DFT results

Within transition-state theory on r2SCAN+rVV10, a single cobalt adatom on the (111) surface of platinum with quarter-monolayer nitrogen coverage (remark: not checked against measurements; a lower route may have been missed; the added element's arrangement is assumed; the prefactor is assumed, and may be tenfold off) is found to have a rate constant k_hop(25 °C) per path, easiest direction of 900 s⁻¹, a rate constant k_hop(100 °C) per path, easiest direction of 110000 s⁻¹, a rate constant k_hop(250 °C) per path, easiest direction of 2.7e+07 s⁻¹ and a rate constant k_hop(400 °C) per path, easiest direction of 6.2e+08 s⁻¹.